1. BaNi2Si (Pmmn): GGA-PBEsol N(E) within ~0.2 eV of E_F 0.480 states/eV per atom
2. Ni5Cu (P-6m2, No. 187): GGA-PBEsol N(E) within ~0.2 eV of E_F 1.681 states/eV per atom, spin polarisation in the vicinity of the Fermi level -77.83 %, maximum local spin moment 0.672 μ_B
3. Pd5Cu3 (P4/mmm, No. 123): r²SCAN N(E) within ~0.2 eV of E_F 0.946 states/eV per atom
4. PbRh2S6 (P-31m): HSE N(E) within ~0.2 eV of E_F 0.365 states/eV per atom
5. Ir2Co5 (R-3m, No. 166), (0001)-plane biaxial strain: +0.75%: EV93 N(E) within ~0.2 eV of E_F 1.194 states/eV per atom, spin polarisation in the vicinity of the Fermi level -41.50 %, maximum local spin moment 1.815 μ_B
6. Ag2Au2Sn (P3m1, No. 156): MS0 (remark: doubtful) N(E) within ~0.2 eV of E_F 0.339 states/eV per atom
7. PbHg2Te3 (P-3m1), at 3 GPa: r²SCAN N(E) within ~0.2 eV of E_F 0.269 states/eV per atom
8. Co4Pt3 (I4/mmm, No. 139): r²SCAN N(E) within ~0.2 eV of E_F 0.858 states/eV per atom, spin polarisation in the vicinity of the Fermi level -64.44 %, maximum local spin moment 2.086 μ_B
9. Nb5Cr (Cmmm, No. 65): HSE N(E) within ~0.2 eV of E_F 0.939 states/eV per atom
10. BaFe2Si (P63/mmc): r²SCAN N(E) within ~0.2 eV of E_F 0.606 states/eV per atom, spin polarisation in the vicinity of the Fermi level -16.30 %, maximum local spin moment 2.447 μ_B
11. NiCu2Al4 (Cmmm, No. 65), at the lattice parameters of IrCu2Al4: r²SCAN N(E) within ~0.2 eV of E_F 0.192 states/eV per atom, polycrystalline shear modulus in the Voigt-Reuss-Hill approximation 72.53 GPa, modulus of elasticity (Hill average) 177.6 GPa, Voigt-Reuss-Hill Poisson ratio ν_VRH 0.224, longitudinal sound velocity v_l (polycrystalline) 6.478 km/s, v_t (polycrystal) 3.862 km/s
12. Ti2CoGe2 (C2/m, No. 12), at p = 15 GPa: GGA-PBEsol N(E) within ~0.2 eV of E_F 0.715 states/eV per atom
13. Ti5Te4 (I4/m, No. 87), at p = 1.5 GPa: r²SCAN (remark: doubtful: the average over energy may be far from the value at the Fermi level itself, and can even change the other way) N(E) within ~0.2 eV of E_F 0.703 states/eV per atom
14. LuScSi (I4/mmm, No. 139): HSE N(E) within ~0.2 eV of E_F 0.665 states/eV per atom
15. InPSTe2 (Imm2, No. 44): LDA (remark: doubtful) N(E) within ~0.2 eV of E_F 0.367 states/eV per atom
16. Y4InGaN2 (P-6m2, No. 187): GGA-PBEsol N(E) within ~0.2 eV of E_F 0.597 states/eV per atom, polycrystalline shear modulus in the Voigt-Reuss-Hill approximation 54.06 GPa, modulus of elasticity (Hill average) 135.8 GPa, C11 166.0 GPa, C12 56.76 GPa, C13 55.50 GPa
17. Nd2MnReSn2 (P-4m2, No. 115): r²SCAN (remark: doubtful) N(E) within ~0.2 eV of E_F 1.107 states/eV per atom, spin polarisation in the vicinity of the Fermi level 41.49 %, maximum local spin moment 3.739 μ_B
18. HfTa2Fe3 (P4/mmm, No. 123): LDA N(E) within ~0.2 eV of E_F 0.810 states/eV per atom, spin polarisation in the vicinity of the Fermi level 60.38 %, polycrystalline shear modulus in the Voigt-Reuss-Hill approximation 71.96 GPa, modulus of elasticity (Hill average) 195.9 GPa, C11 353.1 GPa, C12 181.9 GPa
19. Na2CoNiO4 (C2/m, No. 12), sheared by +1.8% between the [100] and [010] axes: GGA-PBEsol N(E) within ~0.2 eV of E_F 0.354 states/eV per atom, spin polarisation in the vicinity of the Fermi level 98.80 %, maximum local spin moment 0.812 μ_B, strain energy 0.644 meV per atom, shear stress 1.228 GPa
20. orthorhombic TaNi3, +1% [100] uniaxial strain: mBEEF N(E) within ~0.2 eV of E_F 0.597 states/eV per atom
21. Re3FePdNi3 (P4mm, No. 99): r²SCAN N(E) within ~0.2 eV of E_F 0.901 states/eV per atom, spin polarisation in the vicinity of the Fermi level -12.43 %, maximum local spin moment 3.105 μ_B
22. Ti4RuAu (P4/mmm, No. 123), +3.6% [001] uniaxial strain: HSE N(E) within ~0.2 eV of E_F 0.377 states/eV per atom
23. Ti2BN (Cmcm, No. 63), +1.5% [010] uniaxial strain: GGA-PBEsol N(E) within ~0.2 eV of E_F 0.370 states/eV per atom, strain energy 2.168 meV per atom, uniaxial tensile stress (negative in compression) 4.768 GPa
24. Y5PAs4 (Immm, No. 71), (001)-plane biaxial strain: +1.6%: GGA-PBEsol N(E) within ~0.2 eV of E_F 0.115 states/eV per atom, strain energy 5.912 meV per atom, direction-averaged in-plane stress σ_ip (positive for tension) 2.593 GPa